Within r²SCAN+D3(BJ), NbCdI₄ [C2/m] is found to have a formation energy per atom of -0.65 eV atom⁻¹.